Computed values

Calculations on a Zn atom (bonded to 3 O; 3.54 Å from the defect) at an O vacancy (charge 0; the missing O was bonded to 2 Ga and 1 Zn; nearest metals Ga at 1.3 Å, Zn at 1.9 Å, Ga at 2.5 Å, Ga at 3.1 Å and Zn at 3.4 Å) in amorphous InGaZnO4 with DFT (r2SCAN) (remark: not checked against measurements; a learned potential made the glass; with the core hole its sign may differ) yield an initial-state contribution to the Zn 1s binding energy shift from the average over Zn atoms in the defect-free film of 0.72 eV and a Zn 1s BE shift (initial state only, same atom, defective minus pristine) of -0.08 eV.